Simulation summary

orthorhombic potassium lithium phosphide KLi2P in Pmmn, temperature: 300 | HSE06 hybrid DFT | HSE06 BTE lattice thermal conductivity κL in the best-conducting direction at 300 K 4.64 W m⁻¹ K⁻¹ | HSE06-BTE average κ_lat at 300 K with no isotope scattering 2.97 W m⁻¹ K⁻¹ | relative weight of the four-phonon channel in the scattering of phonons that carry heat, from HSE06-based Boltzmann transport at 300 K 13.0 % | HSE06 BTE mean free path Λ50 at 50% thermal conductivity accumulation at 300 K 7.4 nm | a-axis lattice thermal conductivity at 300 K (BTE, HSE06) 4.64 W m⁻¹ K⁻¹ | BTE-calculated LTC along the b axis at 300 K using HSE06 2.51 W m⁻¹ K⁻¹